Computed values

crystal	system	functional	remark	isotropic ²⁹Si hyperfine parameter A_iso [MHz]	axial spin-dipolar term b of the ²⁹Si A-tensor (A∥ = a_iso + 2b) [MHz]
diamond cubic Si	V_{Si}-V_{Si} complex, charge +1, spin 1/2, about C2h symmetry, nucleus: Si with 3 Si at 2.33 to 2.34 Å, with the most spin, mean of 2 alike	DD-PBE0 on HSE06 geometries	the ground state is unsure; not the lowest state that a search found; the isotropic part lacks core polarization	-164	-32.4